Cs4Sb2IBrCl10 in P4mm; HSEsol; calculated band-gap energy (incl. SOC): 0.86 eV; crystal density: 3.71 g/cm^3; formation energy ΔEcp relative to the most competing phases: 11 meV/atom